First-principles data

With r²SCAN, we obtain for tetragonal Co8Pt (space group I4/mmm) (+1% strain along the [110] axis, no transverse cell relaxation) a DOS near E_F (about ±0.2 eV) of 0.782 states/eV per atom, a spin polarisation of the electronic states near the Fermi level of -67.20 % and a largest single-site spin moment (m_max) of 1.901 μ_B. Calculations on a sheet of SnZrS2Se2 (on the lattice of SnGeS2Se2) with PBEsol yield a softest optical mode frequency at q = 0 (negative if unstable) of 27.81 cm⁻¹. With LDA, we obtain for tetragonal Cu4Nb3 (space group I4/mmm) an atomic volume of 14 A^3/atom. With HSE06, we obtain for orthorhombic InYZn (space group Imm2) a DOS near E_F (about ±0.2 eV) of 0.393 states/eV per atom. Calculations on rhombohedral Bi2FeO6Ti (space group R-3) (-1.5% equibiaxial strain in (0001)) with PET-OMat-S (machine-learned potential) yield a strain energy per atom of 4.398 meV per atom and a mean in-plane stress σ_∥ (positive = tensile) of -3.601 GPa. With HSE06, we obtain for cubic AlPtTa6 (space group Pm-3) a DOS near E_F (about ±0.2 eV) of 0.684 states/eV per atom. Calculations on Mn2Ni2Al7 (space group C2/m) with PET-OMat-S (machine-learned potential) (remark: without LO-TO splitting) yield a maximum zone-center phonon frequency (no LO-TO splitting) of 452 cm⁻¹. With HSE06, we obtain for Y5HfN6 (space group C2/m) (at 10 GPa) an atomic volume of 13 A^3/atom. Calculations on orthorhombic Al3As3In2Sb2 (space group Imm2) (+1.5% equibiaxial strain in (001)) with HSE06 yield a calculated E_gap of 1.0 eV. Calculations on trigonal Al2C2Nb3W (space group P3m1) with r²SCAN yield an incompressibility of 194 GPa. Calculations on rhombohedral FLuS (space group R-3m) (+1.12% shear, axes [0001] and [11-20]) with HSE06 yield a calculated E_gap of 3.4 eV. With PBEsol, we obtain for LaZnNb2O7Cl (space group P4/mmm) a ΔE_f of -2.7 eV/atom. Calculations on tetragonal FeIr4Mg3 (space group P4/mmm) with r2SCAN+rVV10 yield a DOS near E_F (about ±0.2 eV) of 0.600 states/eV per atom, a spin polarisation of the electronic states near the Fermi level of 24.22 % and a largest single-site spin moment (m_max) of 3.307 μ_B. Calculations on Sr3Cr2O8 (space group R-3m) with LDA yield a DOS near E_F (about ±0.4 eV) of 0.394 states/eV per atom, a spin polarisation of the electronic states near the Fermi level of 92.13 % and a largest single-site spin moment (m_max) of 0.827 μ_B. Calculations on rhombohedral Al3CuIr3 (space group R3m) (-1.2% equibiaxial strain in (10-10)) with MACE-MPA-0 (machine-learned potential) yield a strain energy per atom of 3.980 meV per atom and a mean in-plane stress σ_∥ (positive = tensile) of -3.802 GPa. With PBEsol, we obtain for tetragonal AlNb2W (space group P4/mmm) an elastic stiffness constant C13 of 150.9 GPa, an elastic stiffness constant C33 of 255.5 GPa, an elastic stiffness constant C44 of 94.36 GPa, a ν_VRH of 0.323, a speed of sound (longitudinal, polycrystalline) of 5.450 km s⁻¹ and an isotropic aggregate V_S of 2.788 km s⁻¹. Calculations on monoclinic O5Ta2 (space group C2/m) (+4.5% shear, axes [001] and [010]) with r²SCAN (remark: doubtful: it relaxed to a cell whose proportions differ from the given one's by over 8%) yield a median of the optical transition energies of 7.910 eV, a strain energy per atom of 2.444 meV per atom and a shear stress σ_s of 0.997 GPa. With PBEsol, we obtain for orthorhombic FeO6Sc3 (space group Cmc21) (spin-unpolarized) an atomic volume of 11 A^3/atom. Calculations on triclinic C4H12F4O2Te2Pb2 (space group P-1) (under 4.5 GPa) with HSE06 yield a calculated minimum direct energy gap of 4.196 eV. With PBEsol+DMFT, we obtain for cubic Fe3Ta (space group Pm-3m) a maximum PM-phase persistent d-shell moment of 0.738 μ_B, a highest instantaneous on-site magnetic moment of the d electrons of 1.887 μ_B and a QP mass enhancement of 2.082. With PBEsol, we obtain for tetragonal BaSr5 (space group P4/mmm) an elastic stiffness constant C33 of 14.77 GPa, an elastic stiffness constant C44 of 14.33 GPa and a ν_VRH of 0.263. Calculations on monoclinic Cu2GeS3 (space group Cm) (atomic ordering with Imm2 symmetry) with r²SCAN yield an energy relative to the Cc ordering of 2.419 meV per atom. With r²SCAN, we obtain for orthorhombic AsCaF (space group Cmcm) a ΔE_f of -2.5 eV/atom. With r²SCAN, we obtain for orthorhombic GaInN5Sc3 (space group Imm2) a calculated E_gap of 1.4 eV. With HSE06, we obtain for stannite Cu2GeHgS4 (space group I-42m) (+1% equibiaxial strain in (100)) a calculated minimum direct energy gap of 1.165 eV, a strain energy per atom of 0.983 meV per atom and a mean in-plane stress σ_∥ (positive = tensile) of 0.784 GPa. Experimentally, unstrained Cu2GeHgS4 (high-temperature orthorhombic, Pmn21) has a band gap of 1.6 eV. Calculations on monoclinic Ag4Hf2SSe5 (space group Pm) with HSE06 yield an onset energy of strong light absorption (abs. coeff. 10/μm) of 2.370 eV, an optical reflectance for 589 nm light of 30.83 %, a 589 nm refractive index of 3.483, a 589 nm extinction coefficient of 0.207, a 193 nm refractive index of 1.941 and a 193 nm extinction coefficient of 1.651. With optB88-vdW, we obtain for Pb3O4 (space group Pbam) (+1% biaxial strain in the (001) plane) a hole effective mass (harmonic mean over directions) of 0.824 m0. With BLYP+D3(BJ), we obtain for orthorhombic Mg4SSe3 (space group Pmm2) an electron band mass of 0.22 m0. Calculations on Ca3Bi2 (space group R-3c) with PBEsol yield an atomic volume of 38 A^3/atom. Calculations on monoclinic C3Cr2Mo2 (space group C2/m) with PBEsol yield an atomic volume of 10 A^3/atom. With LAK, we obtain for hexagonal Ge4NdRh6 (space group P-6m2) (under 16 GPa) an optical reflectance for 589 nm light of 52.44 %, a 193 nm refractive index of 1.843 and a 193 nm extinction coefficient of 1.963. Calculations on MoCo4Cu (space group I422) with BEEF-vdW (remark: doubtful) yield an optical reflectance for 589 nm light of 63.51 %, a 589 nm refractive index of 4.078, a 589 nm extinction coefficient of 4.349, a 193 nm refractive index of 1.092 and a 193 nm extinction coefficient of 2.328.